Computed values

When a surface Mo atom (bonded to H and 10 Mo, and to Si of the adsorbate; level with the adsorbate-free surface's top heavy atom; one of 2 alike) beside intact adsorbed SiH2(NMe2)2 on adsorbate-free Mo(110) (coverage 0.89 per nm²) is calculated with PBEsol ΔSCF on r2SCAN+rVV10 geometries (remark: its lab check passed, but had no case like this), the Mo 3d5/2 BE (vs. EF, one-point calibration to experiment) is 227.61 eV and the molybdenum 3d5/2 core-electron binding energy shift (ΔCEBE) from the same level in the substrate is -0.28 eV.